Task: estimate the r2SCAN+rVV10 result for a film of monoclinic SrNb2O6(010) on cubic PbSe(110).
Answer: work of separation per unit area 0.551 J m⁻², closest atomic contact across the interface 2.62 Å and interface dipole -0.361 eV

Task: estimate the r2SCAN+rVV10 result for a film of hexagonal CdS(11-20) on SiO2(001) (I-42d), fit 2.
Answer: work of separation per unit area 1.28 J m⁻², closest atomic contact across the interface 2.10 Å and interface dipole -2.30 eV

Q: What does r2SCAN+rVV10 give for I-42d CdSnP2(101) on R3m GeTe(11-20)?
A: The work of separation per unit area is 0.822 J m⁻², the closest atomic contact across the interface is 2.31 Å and the interface dipole is -0.169 eV.

Q: What does r2SCAN+rVV10 give for a film of cubic PbF2(110) on tetragonal PbF4(001)?
A: The work of separation per unit area is 0.238 J m⁻², the closest atomic contact across the interface is 2.67 Å and the interface dipole is -2.02 eV.

Task: estimate the r2SCAN+rVV10 result for a film of tetragonal MgF2(100) on monoclinic Y2SiO5(20-1), fit 2.
Answer: work of separation per unit area 1.04 J m⁻², closest atomic contact across the interface 1.85 Å and interface dipole 0.907 eV

Q: What does r2SCAN+rVV10 give for Pm-3m KMgF3(100) on P41212 MgAs4(101)?
A: The work of separation per unit area is 0.458 J m⁻², the closest atomic contact across the interface is 1.93 Å and the interface dipole is -0.966 eV.

Q: What does r2SCAN+rVV10 give for a film of hexagonal Co(10-10) on hexagonal Re(10-11), fit 3?
A: The work of separation per unit area is 5.45 J m⁻², the closest atomic contact across the interface is 2.42 Å and the ΔΦ (Co relative to Re) is -0.288 eV.

Q: What does r2SCAN+rVV10 give for a film of cubic MgAl2O4(110) on orthorhombic SrHfO3(001)?
A: The work of separation per unit area is 2.82 J m⁻², the closest atomic contact across the interface is 1.79 Å and the interface dipole is 0.561 eV.

Q: What does r2SCAN+rVV10 give for a film of cubic BaZrO3(110) on cubic GaAs(110)?
A: The work of separation per unit area is 1.23 J m⁻², the closest atomic contact across the interface is 1.91 Å and the interface dipole is -0.966 eV.

Task: estimate the r2SCAN+rVV10 result for a film of WC-type ZrTe(11-20) on orthorhombic Ca3GeO(110) (remark: this method failed a lab check: work of separation).
Answer: work of separation per unit area 1.72 J m⁻²

Q: What does r2SCAN+rVV10 give for a film of cubic Ar(110) on cubic GaN(110)?
A: The work of separation per unit area is 0.130 J m⁻², the closest atomic contact across the interface is 2.89 Å and the interface dipole is -0.471 eV.

Q: What does r2SCAN+rVV10 give for a film of trigonal MgCl2(0001) on hexagonal perovskite Ba5Ta4O15(0001)?
A: The work of separation per unit area is 0.231 J m⁻², the closest atomic contact across the interface is 3.32 Å and the interface dipole is 0.167 eV.

Task: estimate the r2SCAN+rVV10 result for a film of hexagonal InGaO3(0001) on InSe(0001) (P63/mmc).
Answer: work of separation per unit area 0.294 J m⁻², closest atomic contact across the interface 3.03 Å and interface dipole 0.606 eV

Task: estimate the r2SCAN+rVV10 result for Fm-3m TiN(100) on Fm-3m Pb(111).
Answer: work of separation per unit area 0.851 J m⁻², closest atomic contact across the interface 3.17 Å and ΔΦ (TiN relative to Pb) -0.794 eV

Task: estimate the r2SCAN+rVV10 result for a film of B2 NdCd(110) on hexagonal BN(0001) (remark: this method failed a lab check: work of separation).
Answer: work of separation per unit area 0.313 J m⁻²

Q: What does r2SCAN+rVV10 give for a film of hexagonal close-packed Lu(0001) on rhombohedral Al2O3(0001) (remark: this method failed a lab check: work of separation)?
A: The work of separation per unit area is 2.44 J m⁻².

Q: What does r2SCAN+rVV10 give for a film of α-CaF2(111) on cubic KMgF3(100)?
A: The work of separation per unit area is 0.497 J m⁻², the closest atomic contact across the interface is 2.06 Å and the interface dipole is -0.190 eV.

Task: estimate the r2SCAN+rVV10 result for a film of ReO3-type ScF3(110) on rhombohedral AlF3(10-14).
Answer: work of separation per unit area 1.58 J m⁻², closest atomic contact across the interface 1.79 Å and interface dipole -1.26 eV

Task: estimate the r2SCAN+rVV10 result for a film of trigonal CaMg2As2(0001) on tetragonal SnO2(101).
Answer: work of separation per unit area 1.61 J m⁻², closest atomic contact across the interface 1.92 Å and interface dipole -1.92 eV

Task: estimate the r2SCAN+rVV10 result for a film of monoclinic ZrS3(001) on tetragonal AlInP2(100) [zincblende (110)].
Answer: work of separation per unit area 0.364 J m⁻², closest atomic contact across the interface 2.08 Å and interface dipole -0.00594 eV

Task: estimate the r2SCAN+rVV10 result for a film of cubic NaCl(100) on ReO3-type ScF3(100).
Answer: work of separation per unit area 0.420 J m⁻², closest atomic contact across the interface 2.25 Å and interface dipole -1.98 eV

Q: What does r2SCAN+rVV10 give for a film of face-centered cubic Au(111) on cubic CdF2(111) (remark: this method failed a lab check: work of separation)?
A: The work of separation per unit area is 0.633 J m⁻².

Task: estimate the r2SCAN+rVV10 result for F-43m ZnS(110) on F-43m InSb(110).
Answer: work of separation per unit area 0.256 J m⁻², closest atomic contact across the interface 2.78 Å and interface dipole 0.660 eV

Task: estimate the r2SCAN+rVV10 result for a film of orthorhombic SnS(100) on hexagonal CdS(10-10).
Answer: work of separation per unit area 0.386 J m⁻², closest atomic contact across the interface 2.77 Å and interface dipole -0.862 eV